DFT results

HCl* dissociation to Cl* and H* on γ-TiAl(110) with Al termination by harmonic transition-state theory on RPBE//rev-vdW-DF2 -> lg(k_fwd/s⁻¹) at 200 °C 10.7, lg(k_fwd/s⁻¹) at 300 °C 10.9, lg(k_fwd/s⁻¹) at 400 °C 11.1, base-10 logarithm of the per-site reverse rate constant in s⁻¹ at 300 °C and unit coverages -0.1, log10 of the reactive uptake coefficient per gas-surface collision at T = 300 °C -2.9
AgAuCd2 [Fm-3m], r2SCAN structure by r2SCAN (remark: the lattice has imaginary phonons at 295 K in one or more functionals) -> mean Fermi velocity vF 15.2 ×10⁵ m/s
Al1 N1 [P6₃mc, No. 186], ordered alloy with Y substituting for 1 of 6 Al atoms, wurtzite-type, uncharged Al₅YN₆ cell in space group P31m, under pure shear stress along [1̄21̄0] on (101̄0), remaining stresses relaxed by r2SCAN -> elastic strain energy per atom at a shear strain of 1.4% 0.7 meV/atom, elastic strain energy per atom at a shear strain of 3.5% 4.2 meV/atom, elastic strain energy per atom at a shear strain of 7% 16.4 meV/atom, elastic strain energy per atom at a shear strain of 10.5% 36.2 meV/atom, elastic strain energy per atom at a shear strain of 14% 62.6 meV/atom, elastic strain energy per atom at a shear strain of 17.5% 94.4 meV/atom
TiRh3 [Pm-3m] by PBEsol + Boltzmann transport (remark: the same calculation in r2SCAN missed its lab check) -> electron mean free path at 295 K, ρλ/ρph 6.13 nm, current-weighted electron mean free path at 295 K 7.40 nm
C54 TiSi2(001) / 7 atomic planes of N-terminated rock-salt TaN(111) / C54 TiSi2(001) junction, bottom/middle/top, coincidence cell of 3:7:3 surface cells, strained by ≤ 0.4%, close-packed rows at 18° (middle vs bottom) and 18° (top vs middle), c > b > a by RPBE (remark: the same calculation in r2SCAN missed its lab check; an idealized interface) -> W_adh of the upper TiSi₂ on TaN 0.83 J m⁻²
the first transition state in the aqueous cleavage of the Ga-Sb bond of Ga(OH)2(H2O)-SbH2 (a cluster model of GaSb) by HBr, 3 further explicit waters, etchant at 1 mol/L, its parts already together, direct path with no adduct; at this point: H transfer by B3LYP-D4/C-PCM -> d(Ga–Sb) for the bond to the leaving group 2.621 Å, imaginary frequency magnitude 572 cm⁻¹
low-density a-InGaZnO₄ (ρ = 5.53 g/cm³), hydroxyl's H at interstitial H (charge +1) by r2SCAN (remark: such values missed their lab check, which had only other elements; a learned potential made the glass; some sites aren't minima in HSE06; some sites include a lasting rearrangement of the glass) -> mean abs(C_Q) for ²H over 32 sites 0.253 MHz, minimum magnitude of the ²H quadrupolar coupling constant C_Q over 32 sites 0.126 MHz, largest absolute ²H quadrupole coupling constant C_Q among 32 sites 0.309 MHz, ²H C_Q magnitude std. dev. (1σ, 32 sites) 0.046 MHz, arithmetic mean of the ²H C_Q magnitudes at the 5 sites where the O carrying the H is bound to 1 Ga and 2 Zn 0.265 MHz, size of the quadrupole coupling C_Q of ²H (mean over the 4 sites where its O is bonded to 2 In) 0.256 MHz
indium gallium oxide (amorphous, 1 In per 1 Ga), O atom (of a hydroxyl; neighbours Ga at 1.94 Å (which has 4 O), In at 2.15 Å (5 O); H at 0.970 Å; 0.97 Å from the defect) at interstitial H (charge -1; as a hydroxyl; nearest metals Ga at 2.4 Å, In at 2.6 Å, Ga at 2.9 Å, Ga at 3.0 Å and Ga at 3.1 Å) by LAK ΔSCF on r2SCAN geometries (remark: a learned potential made the glass; metals trap two of the electrons, and in HSE06 such forms are almost never as stable as charge +1; includes a lasting rearrangement of the glass; without the cell's charged background, about 0.2 eV higher per unit of positive charge) -> EB(O 1s) − ⟨EB(O 1s, defect-free film)⟩ 1.60 eV
dissociation of adsorbed Si₂H₆ into adsorbed SiH₃SiH₂ and H on O-precovered Mo(110) (10.7 O atoms per nm²), 1.12 nm² of surface per periodic cell by harmonic transition-state theory on rev-vdW-DF2 (remark: this method missed its lab check on clean surfaces' barriers; the layer rearranges into a lower form than its reference; the layer rearranges into a higher form than its reference, and a lower one may exist; an adsorbed state may be short-lived; the layer has a lower arrangement that the search missed; the barrier may be too low, as DFT didn't follow the whole path) -> base-10 logarithm of the per-site reverse rate constant in s⁻¹ at 300 °C and unit coverages 0.1
interstitial Se atom inside a free-standing 2H-WSe₂ monolayer at +4% biaxial strain by HSE06 (remark: the same atoms are lower as another defect; not checked against measurements) -> uncharged defect formation energy with solid selenium as the reservoir 3.86 eV, E^f(q = 0) at the W-rich limit 4.76 eV, E^f(q = 0) at the Se-rich limit 3.86 eV
Pb-doped SnO₂ (P42/mnm, 6.25% of Sn sites substituted, 1.7×10²¹ cm⁻³), periodic charge-neutral doping, pristine r2SCAN lattice constants, SOC not included by r2SCAN (remark: not checked against measurements) -> conduction band velocity renormalization v/v_undoped at the nominal Fermi level for one electron per dopant (corrected for Brillouin-zone folding) 0.95, conduction-band spectral weight after unfolding, at the energy one electron per impurity atom would reach 73 %, site-projected CB weight on Pb (at the filling level for 1 electron/dopant) 21 %, projection of the pristine host conduction band onto the atom the dopant replaces, at the Fermi energy assuming one electron per dopant 3.2 %
hydroxylated m-ZrO₂(1̄11) with 4.5 bridging OH/nm², reaction O-H* + HfCp2Me2 → O-Hf(C5H5)2Me* + CH4 (HfCp2Me2 = bis(cyclopentadienyl)dimethylhafnium), in-plane cell area 1.33 nm², pressure of the gas 10 Pa by transition-state theory on HSE06-D3(BJ)//r2SCAN+rVV10 (remark: r2SCAN+rVV10 missed its lab check on sticking probabilities) -> log10 of the rate constant of the reverse reaction in s⁻¹ at 250 °C -7.7, log10 γ (γ = reaction probability per collision) at 250 °C 0.0
amorphous-phase Al₂SiO₅, reaction Si-O + H2O → Si-OH + H-O of one molecule with one Si-O bond, at one 1.61 Å bond of the attacked SiO4 unit, selected for low transition-state energy, the leaving O bridging 1 Si and 1 Al at an angle of 122° by r2SCAN on r2SCAN+rVV10 geometries (remark: barely checked against measurements; a learned potential made the glass; other bonds change too; probably about 0.2 eV too low, to judge by coupled cluster on molecules; the search is unsure in glasses with a metal; the attacked bond doesn't fully break) -> ΔE‡ (relative to the separated gas molecule and glass) -0.21 eV
Ni/Si-terminated NiSi(111) with adsorbed PH₂ by r2SCAN+rVV10//rev-vdW-DF2 (remark: the same calculation in rev-vdW-DF2 missed its lab check) -> reaction energy of formation from gaseous PH₃ and gaseous H₂ -1.27 eV
beta-Si₃N₄ [P6₃/m, No. 176], silicon-site rhenium, lowest formation energy configuration for each q by r2SCAN (remark: not checked against measurements) -> minimum principal component of the elastic dipole tensor, charge state -1, Fermi level at the valence band maximum (positive for expansion) 6.0 eV, intermediate principal value of the elastic dipole tensor (positive = expansive) for charge state -1, Fermi level at the VBM 17.3 eV, largest eigenvalue of the defect force-dipole tensor at charge -1, with the Fermi level at the valence band edge (positive when the defect expands the lattice) 18.4 eV
free-standing (101) slab of polar orthorhombic (Pca21) HfO₂ with 8 cation layers, polar c axis, coverage of 4 H₂O per 36 Å² on each face by r2SCAN+rVV10 (remark: not checked against measurements; it may have no barrier to the lower form; only metastable) -> relative change in interlayer spacing from the bulk value for cation layers 7 and 8 (layer 1 at the positive face of the polarisation) 2.3 %
thermal Ir ALD on Ir(111) using (MeCp)Ir(COD) followed by O₃, doses: 10 Pa for 2 s then 100 Pa for 10 s, with 5 s purges, cod: 1,5-cyclooctadiene by a mean-field microkinetic model on optB88-vdW//rev-vdW-DF2 (worse than guessing on published processes) (remark: this model missed its lab check; the model has no sink for the precursor's carbon, so any that stays limits growth; saturation is unsure, as dense layers rebuild the surface; etching; that may be false, as this functional puts deposition too far uphill; the outcome rests on a by-product's vapour pressure, which is very unsure; etching may be this functional's error) -> net Ir deposition per ALD cycle at 400 °C -0.67 atoms/nm²
4H-SiC, chlorine–nitrogen complex (Cl_C–N_C), 4H polytype, charge +2, on the C site with 4 Si at 1.88 to 1.90 Å, atom: N with 3 Si at 1.75 to 1.78 Å, part of the defect by HSE06 ΔSCF on r2SCAN geometries (remark: such values missed their lab check) -> N 1s BE shift referenced to the nitrogen-on-carbon defect with charge +1 -1.48 eV
F-covered Al(111) at a coverage of 14.5 F atoms/nm², starting from the clean surface, simulation cell with a 0.83 nm² cross-section parallel to the surface by RPBE//r2SCAN+rVV10 (remark: a rebuilt layer, which a real surface needn't reach; r2SCAN+rVV10 missed its lab check on level shifts) -> WF 5.26 eV, ΔWF vs. unmodified surface 1.24 eV
freestanding 1T-PtSe₂ monolayer with one Au adatom by HSE06 (remark: not checked against measurements) -> binding energy of the free neutral atom to the sheet (positive if bound) 0.92 eV
gas-phase reaction Mo(NEt2)6 → Mo(NEt2)5 + NEt2 by a collision-limit estimate on PBE0-D3(BJ) (remark: not checked against measurements; a species has a lower, rearranged form) -> upper bound on log10(k∞/s⁻¹) at 200 °C 12.6
α-Al₂O₃ [R3̄c, No. 167], copper interstitial defect, optimal growth conditions for doping, Cu at 0 eV on a chemical-potential scale where the pure element is 0 by r2SCAN with HSE06 band edges (remark: a lower state may be missing; an unsure finite-size correction; not checked against measurements) -> E_f(q = +3, EF = E_VBM) -2.35 eV
gas-phase dissociative electron attachment e⁻ + Ti(NH2)2(NMe2)2 → Ti(NH2)(NMe2)2⁻ + NH2 by PBE0-D3(BJ)//ωB97X-D3(BJ) (remark: not checked against measurements; a ground state's spin is unsure) -> thermochemical threshold Eth(0 K) 3.63 eV
second transition state in the aqueous cleavage of the Hf-N bond of Hf(OH)3-NH2 (a cluster model of the oxidised surface of a nitride of Hf) by H2O2 (keeping its O-O bond), 3 further explicit waters, etchant at 1 mol/L, a path on which the metal first binds the new group; at this point: 2 H transfers by B3LYP-D4/C-PCM -> d(Hf–N) for the bond to the leaving group 2.389 Å, imaginary frequency magnitude 1079 cm⁻¹
wurtzite AlN with Lu on 16.7% of the cation sites, (0001) film at +2% biaxial strain, one quasi-random Al40Lu8N48 cell, single domain by LDA (remark: not checked against measurements) -> piezoelectric tensor component e33 2.57 C/m2, piezoelectric tensor component e31 -0.70 C/m2, piezoelectric tensor component e15 -0.21 C/m2, effective thin-film piezoelectric coefficient e31,f -2.05 C/m2
reaction Ru(Me-amd)2* → Ru(CH3NC(CH3)NCH2)(Me-amd)* + H* on Ru(0001), Me-amd: N,N'-dimethylacetamidinate by harmonic transition-state theory on rev-vdW-DF2 (remark: this method missed its lab check on barriers) -> lg(k_fwd/s⁻¹) at 200 °C 9.7, lg(k_fwd/s⁻¹) at 300 °C 10.3, lg(k_fwd/s⁻¹) at 400 °C 10.7, base-10 logarithm of the per-site reverse rate constant in s⁻¹ at 300 °C and unit coverages 5.5
pair of neutral Mn and Pb atoms in vacuum, most stable electronic state found, E = 0 for the dissociated atoms by scalar-relativistic ωB97M-V (remark: not checked against measurements) -> interaction potential at an internuclear distance of 0.8 Å 472.3 eV, interaction potential at an internuclear distance of 0.9 Å 296.0 eV
As2 Se3 [C2/m, No. 12], chlorine interstitial defect, optimal growth conditions for doping, Cl at -1.2 eV on a chemical-potential scale where the pure element is 0 by r2SCAN+rVV10 with HSE06 band edges (remark: a lower state may be missing; not converged with the cell's size; not checked against measurements) -> E_f(q = +1, EF = E_VBM) 1.57 eV, E_f(q = -1, EF = E_VBM) 2.66 eV, formation energy with the Fermi level at midgap 2.10 eV
intermediate in the aqueous oxidation of the Si-Si bond of SiH2(OH)-SiH2SiH3 (a cluster model of silicon) by HO2⁻, 3 further explicit waters, etchant at 1 mol/L, multistep oxidation; at this point: adduct by ωB97M-V/SMD//B3LYP-D4 -> Wiberg bond index (WBI) for the Si-Si bond to the departing group 0.91, IAO partial charge of the central Si 0.89 e, partial charge on the leaving silicon from intrinsic atomic orbital analysis 0.11 e
interstitial H near the interface of HfO2/SiO2 on Si(110), 2.7 Å into the amorphous SiO2 from interface 3, the second interface of SiO2 with HfO2, bonded to 1 O at charge +1, bonded to 1 Hf at charge -1, Fermi level at the VBM of Si, against H2 molecules by r2SCAN (remark: one site in one model; its depth differs with its charge; not checked against measurements) -> formation energy (q = +1) 0.41 eV, formation energy (q = -1) 1.90 eV
Al1 Co1 [Pm3̄m, No. 221], freestanding 1.2-nm-thick (110)-oriented thin film, slab of 6 atomic layers, ordered O adlayer (8.9 atoms/nm²) on the top surface, 300 K, transport along [001] by r2SCAN on rescaled PBEsol geometries (remark: not checked against measurements) -> ballistic conductance per unit width at E − EF = -0.2 eV 10.6 G₀/nm, ballistic conductance per unit width at E − EF = -0.1 eV 10.7 G₀/nm, ballistic conductance per unit width at E − EF = +0.1 eV 9.59 G₀/nm, ballistic conductance per unit width at E − EF = +0.2 eV 9.48 G₀/nm
atomic H overlayer on the Si-terminated (112) plane of MoSi₂ with tetragonal crystal structure, 1.24 nm² of surface per periodic cell by rev-vdW-DF2 (remark: not checked against measurements) -> adsorbate formation energy averaged over the layer, 0.8 nm⁻², with the chemical potential set by H₂(g) -0.52 eV, adsorbate formation energy averaged over the layer, 2.4 nm⁻², with the chemical potential set by H₂(g) -0.47 eV, adsorbate formation energy averaged over the layer, 4.8 nm⁻², with the chemical potential set by H₂(g) -0.38 eV, adsorbate formation energy averaged over the layer, 7.3 nm⁻², with the chemical potential set by H₂(g) -0.35 eV, adsorbate formation energy averaged over the layer, 9.7 nm⁻², with the chemical potential set by H₂(g) -0.34 eV, adsorbate formation energy averaged over the layer, 12.1 nm⁻², with the chemical potential set by H₂(g) -0.25 eV